DFT results

Ni2NbBO6 in Pnma, at 600 K / r2SCAN+U / lattice thermal conductivity 4.7 W/(m·K) / κ_lat without phonon-isotope scattering 4.7 W/(m·K) / κL at 100 nm grain size 3.5 W/(m·K) / thermal diffusivity of the lattice 1.2 mm²/s / isochoric volumetric heat capacity 3.76 MJ/(m³ K) / heat-capacity-weighted phonon–phonon linewidth in per cent of frequency 3.3
Cu9SbAs2S12 in I-42m, at 300 K / DFT-r2SCAN / Λ_median of heat-carrying phonons 98 nm / median group speed of heat-conducting phonon modes 2.7 km/s / median lifetime of heat-carrying phonons 33 ps
InSbS in Cm, no. 8 / r2SCAN+rVV10 and r2SCAN / maximum longitudinal piezoelectric coefficient e33* 0.89 C/m² / effective d33 along the optimum direction 24.7 pC/N / max. piezo charge constant d (shear mode) 26.9 pC/N / magnitude of the piezoelectric charge constant under hydrostatic pressure 17.6 pC/N / max. longitudinal piezo voltage constant g 193 mV m/N / maximum piezoelectric coupling k² for the thickness mode 12.7 %
potassium metazirconate (K2ZrO3) in Pnma, no. 62 / DFT-r2SCAN / highest lattice vibrational frequency 759 cm-1 / frequency of the highest longitudinal optical (LO) mode at the Γ point 759 cm-1 / ⟨ωph⟩ 271 cm-1 / equivalent Debye temperature for the first phonon frequency moment 519 K / largest gap in the phonon spectrum 49 cm-1 / ZPVE 50.3 meV per atom